DFT results

Task: estimate the DFT-r2SCAN result for Cr5Te6 (P-31m, #162).
Answer: largest atomic magnetic moment 3.73 μ_B, saturation magnetic polarisation Js 0.78 T, modulus of the electron spin polarization P(EF) 100 % and magnetic energy difference ΔE = E_other − EFM (lowest-energy other order) 74 meV per magnetic atom
Measurements on Cr5Te6 (phase not stated) find an ordered moment of 2.7 μB (for Cr, neutron diffraction).

Q: What does r2SCAN+rVV10 give for Cs10MnGa9O20(OH)4 (P1, #1)?
A: The density ρ is 4.91 g/cm³, the signed distance to the hull of all other phases (positive above) is 28 meV per atom and the cohesive energy is 4.30 eV/atom.

Task: estimate the DFT-r2SCAN result for Cu4I3Br (Pm, #6).
Answer: magnetization M 0.00 μ_B/atom

Task: estimate the DFT-PBEsol result for Fe3Co4In (Im-3m).
Answer: magnetization M 1.78 μ_B/atom

Task: estimate the r2SCANh result for BaIn2Te4 (Cccm, #66).
Answer: calculated energy band gap 1.83 eV

Task: estimate the DFT-r2SCAN result for Ti8Si (C2/c).
Answer: magnetization M 0.00 μ_B/atom

Q: What does DFT-r2SCAN give for Mo4Si (R-3m, #166)?
A: The magnetization M is 0.00 μ_B/atom.

Q: What does DFT-r2SCAN give for ScRhCu2 (P3, #143)?
A: The volume per atom is 14.1 A^3/atom.

Task: estimate the DFT-r2SCAN result for RuIrO3 (Pm).
Answer: density ρ 10.32 g/cm³, signed distance to the hull of all other phases (positive above) 72 meV per atom, cohesive energy 5.32 eV/atom and density of states at the Fermi level 0.49 per eV per atom

Q: What does r2SCANh give for Mo2Si2O7 (C2/m)?
A: The calculated energy band gap is 3.26 eV.

Q: What does DFT-r2SCAN give for MoRu2Cu (Cmcm, #63)?
A: The volume per atom is 13.5 A^3/atom.

Q: What does DFT-r2SCAN give for Bi2O3 (P32, #145)?
A: The formation energy is -1.20 eV/atom.
Measurements on Bi2O3 (P21/c) find a formation enthalpy of -577 kJ/mol, or -1.196 eV/atom (298 K).

Task: estimate the r2SCAN+U+rVV10 result for CoSnWO6 (P-31c).
Answer: formation energy -1.89 eV/atom

Q: What does DFT-HSE06 give for NiTiC12F6 (P-3, #147)?
A: The calculated energy band gap is 0.00 eV.

Task: estimate the DFT-r2SCAN result for CrAgGe2 (P1, #1) (remark: the magnetic order is undecided).
Answer: magnetization M 0.21 μ_B/atom

Q: What does r2SCAN+U give for Ni2FeF7 (P-1, #2)?
A: The magnetization M is 0.30 μ_B/atom.

Task: estimate the DFT-r2SCAN result for CuFeCr4S8 (F-43m, #216).
Answer: density ρ 3.99 g/cm³, signed distance to the hull of all other phases (positive above) -20 meV per atom and cohesive energy 4.24 eV/atom

Task: estimate the DFT-r2SCAN result for Fe3CoAl4 (R3, #146) (NM calculation).
Answer: formation energy 0.00 eV/atom

Task: estimate the DFT-r2SCAN result for Sr2Ru2O7 (Fd-3m, #227).
Answer: magnetization M 0.02 μ_B/atom

Q: What does DFT-r2SCAN give for OsCu2Zn3 (Cmmm, #65)?
A: The shear modulus of elasticity is 69 GPa and the E is 182 GPa.

Q: What does DFT-r2SCAN give for Th2TcFe (Amm2, #38)?
A: The magnetization M is 0.00 μ_B/atom.

Q: What does DFT-r2SCAN give for the (11-20) face of CuScS2 (P3m1, #156)?
A: The surface formation energy is 0.73 J/m2.

Q: What does PBEsol+DMFT at 600 K with a fixed double counting, paramagnetic give for Cu9GeV3Se12 (Cmm2, #35) (double counting: fixed, bands: pbesol, kelvin: 600)?
A: The calculated paramagnetic-phase band gap from dynamical mean-field theory is 0.0 eV, the DMFT mass enhancement is 2.01, the electronic specific heat coefficient γ per formula unit from dynamical mean-field theory is 77.3 mJ/(mol K²), the largest screened local moment along one axis from paramagnetic DMFT is 1.47 μ_B and the maximum instantaneous local moment along a single axis (DMFT) is 2.21 μ_B.

Q: What does r2SCAN+rVV10 give for CaZrSe3 (Cmcm)?
A: The formation energy is -1.82 eV/atom.

Task: estimate the DFT-r2SCAN result for Rb3Cu2Br3Cl6 (R-3c).
Answer: shear modulus of elasticity 6 GPa and E 15 GPa

Task: estimate the DFT-r2SCAN result for Tl2Ba2GeSe5 (P21, #4).
Answer: density ρ 5.45 g/cm³, signed distance to the hull of all other phases (positive above) 98 meV per atom and cohesive energy 3.63 eV/atom

Task: estimate the r2SCAN+U result for Cu5FeSc6O13 (P-6m2, #187).
Answer: volume per atom 12.5 A^3/atom

Task: estimate the DFT-PBEsol result for the (100) face of Zn2SiO4-III.
Answer: surface formation energy 0.86 J/m2

Task: estimate the r2SCAN+rVV10 result for CrZr2AsSe4 (P3m1, #156).
Answer: density ρ 5.56 g/cm³, signed distance to the hull of all other phases (positive above) 69 meV per atom, cohesive energy 4.91 eV/atom and density of states at the Fermi level 0.12 per eV per atom

Q: What does DFT-r2SCAN give for Ca2YP (P4/nmm)?
A: The formation energy is -0.93 eV/atom.

Task: estimate the DFT-r2SCAN result for MnFe3PdB4 (P42mc, #105).
Answer: incompressibility 223 GPa

Task: estimate the DFT-r2SCAN result for Co4Si3 (Im-3m, #229).
Answer: formation energy -0.29 eV/atom